Simulation summary

Compound, System, Theory, Remark, Initial-state Zn 1s core-level shift (CLS) from the mean Zn binding energy in the defect-free film [eV], "Zn 1s binding energy shift in the initial-state approximation, relative to the same atom without the defect [eV]"
amorphous InGaZnO4 (cooled at 270 K/ps), "Zn atom (neighbours O at 1.79, 1.84 and 2.07 Å; nearest metal In at 2.94 Å; 2.11 Å from the defect) at an O vacancy (charge +2; the missing O was bonded to 1 In, 1 Ga and 1 Zn; nearest metals Zn at 2.1 Å, In at 2.5 Å, Ga at 3.0 Å, Ga at 3.1 Å and Ga at 3.5 Å)", r2SCAN meta-GGA, "not checked against measurements; a learned potential made the glass; without the cell's charged background, about 0.2 eV higher per unit of positive charge; with the core hole its sign may differ", 1.17, 1.51